First-principles data

Crystal	Symmetry	Functional	net magnetization [Bohr magnetons per atom]
Cs20Ag8BiCu2Ta9Te40	F222	r2SCAN+rVV10	0.00
Ti$_{2}$W$_{3}$SbAs$_{9}$	C2/m, no. 12	r2SCAN	0.00
NbRuAu	Pmma, no. 51	r2SCAN	0.00
Ca$_{8}$PtGe$_{15}$O$_{40}$	P2, no. 3	r2SCANh	0.00
SrCaPb$_{2}$O$_{6}$	Pmn2$_{1}$, no. 31	r2SCAN	0.00
KAgGa2O4	Pc	HSE06	0.00
nickel stannate	Ibca, no. 73	HSE06	0.00
Sr$_{4}$Mg$_{2}$RuO$_{4}$	I4/mmm, no. 139	r2SCAN+rVV10	0.00
NaSnTe	P-3m1	r2SCAN+rVV10	0.00
CaCoAs$_{2}$O$_{7}$	P2$_{1}$/c, no. 14	r2SCAN+U	0.00
Sr$_{7}$Bi$_{8}$O$_{24}$	P1, no. 1	SCAN	0.00
LiVW$_{3}$S$_{8}$	P6$_{3}$/mmc, no. 194	r2SCAN	0.00